Calculated properties

Q: What does r2SCAN meta-GGA give for a Ga atom (bonded to 4 O; 3.23 Å from the defect) at interstitial H (charge -1; as H on metal; nearest metals Ga at 1.6 Å, Ga at 2.2 Å, Ga at 3.2 Å, Ga at 3.3 Å and In at 3.4 Å) in amorphous 1:4:1 indium-gallium-zinc oxide (remark: such values missed their lab check; a learned potential made the glass; usually not the lowest form at this charge; includes a lasting rearrangement of the glass)?
A: The ⁷¹Ga quadrupole coupling constant (C_Q) is 19.1 MHz and the asymmetry ηQ of the quadrupole coupling tensor is 0.72.

Task: estimate the r2SCAN meta-GGA result for a Ga atom (neighbours O at 1.81, 1.86, 1.88 and 1.96 Å; nearest metal Ga at 3.17 Å; 2.65 Å from the defect) at interstitial H (charge +1; as a hydroxyl; nearest metals Ga at 2.3 Å, Ga at 2.6 Å, Ga at 2.7 Å, Ga at 2.8 Å and Ga at 2.9 Å) in amorphous form of Ga2O3 (remark: such values missed their lab check; a learned potential made the glass; includes a lasting rearrangement of the glass).
Answer: ⁷¹Ga quadrupole coupling constant (C_Q) 24.3 MHz and asymmetry ηQ of the quadrupole coupling tensor 0.83

Q: What does r2SCAN meta-GGA give for a Ga atom (neighbours O at 1.78, 1.85 and 1.90 Å; H at 1.59 Å; nearest metal In at 3.08 Å; 1.59 Å from the defect) at an O vacancy holding one H (charge -1; as H on metal; the missing O was bonded to 2 In and 1 Ga; nearest metals Ga at 1.8 Å, In at 2.2 Å, In at 2.2 Å, Ga at 3.4 Å and In at 3.5 Å) in amorphous In-Ga-Zn oxide (In:Ga:Zn = 2:3:1) (remark: such values missed their lab check; a learned potential made the glass; it may ionize in a larger cell; metals trap two of the electrons, and in HSE06 such forms are almost never as stable as charge +1; includes a lasting rearrangement of the glass)?
A: The ⁷¹Ga quadrupole coupling constant (C_Q) is -24.1 MHz and the asymmetry ηQ of the quadrupole coupling tensor is 0.61.

Task: estimate the LAK on r2SCAN geometries result for a Ga atom (bonded to 4 O; 3.08 Å from the defect) at interstitial H (charge -1; as a hydroxyl; nearest metals Ga at 2.4 Å, In at 2.6 Å, Ga at 2.7 Å, Ga at 2.9 Å and Zn at 3.1 Å) in amorphous InGaZnO4 generated with a cooling rate of 3 K/ps (remark: such values missed their lab check; a learned potential made the glass; metals trap two of the electrons, and in HSE06 such forms are almost never as stable as charge +1).
Answer: ⁷¹Ga quadrupole coupling constant (C_Q) 20.8 MHz

Q: What does HSE06 on r2SCAN geometries give for a Ga atom (with a share of the trapped electrons; neighbours O at 1.88, 1.88 and 1.90 Å; nearest metal In at 2.77 Å; 1.32 Å from the defect) at an O vacancy (charge 0; the missing O was bonded to 2 In, 1 Ga and 1 Zn; nearest metals Ga at 1.3 Å, In at 2.0 Å, In at 2.4 Å, Zn at 2.5 Å and In at 3.5 Å) in amorphous 4:1:1 indium-gallium-zinc oxide (remark: such values missed their lab check; a learned potential made the glass)?
A: The ⁷¹Ga quadrupole coupling constant (C_Q) is -11.7 MHz and the asymmetry ηQ of the quadrupole coupling tensor is 0.52.

Q: What does LAK on r2SCAN geometries give for a Ga atom (neighbours O at 1.85, 1.86 and 1.92 Å; H at 1.57 Å; nearest metal In at 3.15 Å; 1.57 Å from the defect) at an O vacancy holding one H (charge +1; as H on metal; the missing O was bonded to 2 In and 1 Ga; nearest metals Ga at 1.8 Å, In at 2.6 Å, In at 2.6 Å, Ga at 2.9 Å and In at 3.6 Å) in amorphous In-Ga oxide (In:Ga = 3:1) (remark: such values missed their lab check; a learned potential made the glass)?
A: The ⁷¹Ga quadrupole coupling constant (C_Q) is -19.4 MHz and the asymmetry ηQ of the quadrupole coupling tensor is 0.84.

Q: What does LAK on r2SCAN geometries give for a Ga atom (bonded to 4 O; 2.47 Å from the defect) at an O vacancy holding two H (charge +2; as one H on metal and a hydroxyl; the missing O was bonded to 2 In, 1 Ga and 1 Zn; nearest metals Ga at 1.7 Å, In at 2.2 Å, Zn at 2.6 Å, In at 2.7 Å and Ga at 3.7 Å) in amorphous In-Ga-Zn oxide (In:Ga:Zn = 1:3:2) (remark: such values missed their lab check; a learned potential made the glass)?
A: The ⁷¹Ga quadrupole coupling constant (C_Q) is 37.5 MHz.

Task: estimate the HSE06 on r2SCAN geometries result for a Ga atom (bonded to 4 O at 1.84 to 1.90 Å) in amorphous 1:1:4 indium-gallium-zinc oxide (defect-free, quenched sample 1) (remark: such values missed their lab check; a learned potential made the glass).
Answer: ⁷¹Ga quadrupole coupling constant (C_Q) 33.9 MHz

Task: estimate the r2SCAN meta-GGA result for a Ga atom (bonded to 5 O; 3.19 Å from the defect) at interstitial H (charge -1; as H on metal; nearest metals In at 1.9 Å, In at 2.0 Å, Ga at 3.2 Å, Ga at 3.3 Å and In at 3.3 Å) in amorphous 2:1:1 indium-gallium-zinc oxide (remark: such values missed their lab check; a learned potential made the glass; usually not the lowest form at this charge).
Answer: ⁷¹Ga quadrupole coupling constant (C_Q) 9.1 MHz and asymmetry ηQ of the quadrupole coupling tensor 0.77

Q: What does LAK on r2SCAN geometries give for a Ga atom (bonded to 4 O; 3.08 Å from the defect) at an O vacancy (charge +2; the missing O was bonded to 1 Ga and 3 Zn; nearest metals Zn at 2.0 Å, Zn at 2.5 Å, Zn at 2.7 Å, Ga at 2.8 Å and Ga at 3.1 Å) in amorphous 1:3:6 indium-gallium-zinc oxide (remark: such values missed their lab check; a learned potential made the glass; includes a lasting rearrangement of the glass)?
A: The ⁷¹Ga quadrupole coupling constant (C_Q) is 25.3 MHz.

Task: estimate the HSE06 on r2SCAN geometries result for a Ga atom (bonded to 4 O; 3.84 Å from the defect) at an O vacancy (charge 0; the missing O was bonded to 1 In and 2 Ga; nearest metals Ga at 1.7 Å, Ga at 1.7 Å, In at 2.5 Å, In at 2.9 Å and Ga at 3.2 Å) in amorphous In-Ga-O with In:Ga = 1:1 (remark: such values missed their lab check; a learned potential made the glass).
Answer: ⁷¹Ga quadrupole coupling constant (C_Q) -9.1 MHz

Q: What does LAK on r2SCAN geometries give for a Ga atom (bonded to 4 O; 3.96 Å from the defect) at interstitial H (charge -1; as H on metal; nearest metals In at 1.7 Å, In at 2.1 Å, In at 3.1 Å, In at 3.5 Å and Ga at 4.0 Å) in amorphous In-Ga-Zn oxide (In:Ga:Zn = 3:1:1) (remark: such values missed their lab check; a learned potential made the glass; usually not the lowest form at this charge; includes a lasting rearrangement of the glass; the sign means little, as η is near 1)?
A: The ⁷¹Ga quadrupole coupling constant (C_Q) is 15.0 MHz.